1. tetragonal LaRuPdSi<sub>2</sub>(100) slab (I-4m2), 8.2 Å slab: vdW-DF2 (remark: doubtful) electronic DOS in a window of about ±0.2 eV centered on the Fermi energy 0.555 states/eV per atom
2. NbNi7 (P-6m2), neutral Nb-on-Ni antisite (site 3 of 3), 24-atom cell, Nb-rich: HSE (remark: doubtful: it includes the strain energy of another functional's geometry) E<sub>f</sub> 0.04 eV
3. Nb2W3Mo2 (R-3m), neutral W vacancy (next to 1 Mo, 3 Nb and 4 W), 28-atom cell, from the pure elements: PET-MAD-S 1.6 (machine-learned potential) E<sub>f</sub> 3.49 eV
4. tetragonal HfZr<sub>2</sub>CN<sub>2</sub> (I4/mmm), substitutional phosphorus impurity at the carbon site (P<sub>C</sub>), 1 in every 5 substituted: AM05 electronic DOS in a window of about ±0.4 eV centered on the Fermi energy 0.286 states/eV per atom
5. Ta4VGe3 (C2/c), neutral Ge-on-Ta antisite, 32-atom cell: WC electronic DOS in a window of about ±0.4 eV centered on the Fermi energy 0.561 states/eV per atom
6. orthorhombic Bi<sub>2</sub>O<sub>3</sub> (Pbcn): HSE theoretical minimum vertical band gap 3.102 eV [lab value: Bi2O3 (β, tetragonal, P-421c): band gap 2.58 eV]
7. orthorhombic Ga<sub>6</sub>AlCN<sub>6</sub> (C222<sub>1</sub>), two widely spaced dopants: vdW-DF2 (remark: doubtful: the moment doesn't fit the electron count, so bands are partly filled on this k-mesh) total magnetic moment per cell 1.304 μ_B, max. atomic spin moment m<sub>s</sub> 0.295 μ_B
8. tetragonal WMo<sub>6</sub> (I4/mmm): optB88-vdW electronic DOS in a window of about ±0.4 eV centered on the Fermi energy 0.658 states/eV per atom
9. tetragonal Sc<sub>3</sub>Ga<sub>3</sub>Al<sub>2</sub>N<sub>8</sub> (P-4): GW (G₀W₀@r2SCAN) theoretical max. energy gap near E<sub>F</sub> 4.134 eV, theoretical HOMO-LUMO gap 4.134 eV
10. rhombohedral Li<sub>2</sub>CaAg<sub>2</sub>As<sub>2</sub>(10-11) slab (R-3m), 11.2 Å slab: SCAN+rVV10 (remark: doubtful: it includes the strain energy of another functional's geometry) γ<sub>surf</sub> 1.04 J/m2
11. tetragonal Mg<sub>3</sub>Pt<sub>12</sub>Bi (P4/mmm), substitutional zinc impurity at the platinum site (Zn<sub>Pt</sub>) (site 3 of 5), 1 in every 24 substituted: GGA-PBEsol substitution energy -0.52 eV
12. Ti2CuAl (P3m1): BEEF-vdW electronic DOS in a window of about ±0.4 eV centered on the Fermi energy 0.949 states/eV per atom
13. trigonal PdF<sub>3</sub>(10-10) slab (P321), 10.9 Å slab: LDA work function Φ 8.15 eV
14. rhombohedral SrHfO<sub>3</sub> (R-3), neutral hafnium self-interstitial (Hf<sub>i</sub>), 30-atom simulation cell: DD-RSH-CAM theoretical max. energy gap near E<sub>F</sub> 4.125 eV [lab value: undoped SrHfO3 (cubic perovskite, Pm-3m): band gap 6.1 eV]
15. NiAu2, (001) film, about 13 Å thick, with Ag for the outermost Au: GGA-PBEsol total magnetic moment per atom 0.07 μB/atom
16. cubic SrPtGe(001) slab (P2<sub>1</sub>3), 9.9 Å slab: r²SCAN work function Φ 3.28 eV
17. Cd2ZnSe3 (Cmc21), (110) surface, 4.1 Å film: r²SCAN CBM depth below vacuum 3.48 eV
18. hexagonal MgPdGa(10-10) slab (P-62m), 14.9 Å slab: SOGGA work function Φ 4.24 eV
19. Ba2ScIrO6 (Fm-3m), neutral Ba interstitial, 30-atom cell, from the pure elements: r²SCAN E<sub>f</sub> 7.53 eV
20. monoclinic Li<sub>3</sub>H<sub>3</sub>N<sub>2</sub> (Pm), substitutional sulfur impurity at the nitrogen site (S<sub>N</sub>) (4-fold site), 1 in every 8 substituted: LDA (remark: doubtful) total magnetic moment per cell 0.137 μ_B, max. atomic spin moment m<sub>s</sub> 0.006 μ_B
21. Nb2BAs (P63/mmc), Sn substituting for As, 1 in 8: r2SCAN+SOC electronic DOS in a window of about ±0.4 eV centered on the Fermi energy 0.312 states/eV per atom
22. SrSbO2Cl (Cmcm), (100) surface, 5.6 Å film: HSE mean NN distance 2.303 Å, slab thickness d between the centres of the outermost atoms 9.349 Å, minimum interatomic distance 1.960 Å
23. trigonal K<sub>2</sub>Pb<sub>2</sub>Ge<sub>2</sub>O<sub>7</sub>(10-10) slab (P-3), 15.0 Å slab: GGA-PBEsol ionization energy 4.81 eV
24. orthorhombic As<sub>4</sub>Se<sub>3</sub>O<sub>4</sub> (Amm2): LDA (remark: doubtful: it includes the strain energy of another functional's geometry) E<sub>form</sub> -0.58 eV atom⁻¹
25. orthorhombic LaCoO<sub>3</sub>(100) slab (Pnma), 5.3 Å slab: MACE-MPA-0 (machine-learned potential) γ<sub>surf</sub> 0.80 J/m2
26. Mn3FePdNi5 (Pmm2): r²SCAN (remark: doubtful: it relaxed to a cell whose proportions differ from the given one's by over 8%) energy of mixing ΔE<sub>mix</sub> (reference states: Fe<sub>4</sub>PdNi<sub>5</sub> and Mn<sub>4</sub>PdNi<sub>5</sub>, both in space group Pmmm) 33.12 meV per atom, Hill-averaged Poisson ratio 0.322, longitudinal acoustic velocity (polycrystalline average) 5.504 km/s, polycrystalline shear wave velocity 2.823 km/s, Debye temperature from elastic wave velocities 408.6 K
27. Sr<sub>4</sub>In<sub>2</sub>Ga, film with its surfaces parallel to the (10-11) planes, film thickness ~14 Å, plane indexed on the ordered lattice, Ca replacing the outermost Sr atoms: HSE theoretical energy band gap 0.00 eV
28. orthorhombic CsCNSe (Pnma): MACE-MPA-0 (machine-learned potential) minimum optical phonon frequency ω<sub>min</sub> at the Γ point (imaginary modes negative) 20.98 cm⁻¹
29. cubic KVCl<sub>6</sub> (F-43m): HSE theoretical minimum vertical band gap 1.990 eV
30. tetragonal Pd<sub>2</sub>Ni (I4/mmm): r²SCAN electronic DOS in a window of about ±0.2 eV centered on the Fermi energy 0.942 states/eV per atom, average Fermi velocity 3.925 10⁵ m/s, spin polarization around the Fermi energy -72.44 %, max. atomic spin moment m<sub>s</sub> 1.015 μ_B
31. cubic Au<sub>2</sub>Al (Fm-3m): r²SCAN electronic DOS in a window of about ±0.2 eV centered on the Fermi energy 0.317 states/eV per atom, average Fermi velocity 13.72 10⁵ m/s
32. tetragonal Ge<sub>3</sub>Si<sub>2</sub>C (I-4m2), neutral missing germanium atom (V<sub>Ge</sub>) (next to 4 Si), 54-atom simulation cell: LDA electronic DOS in a window of about ±0.4 eV centered on the Fermi energy 0.115 states/eV per atom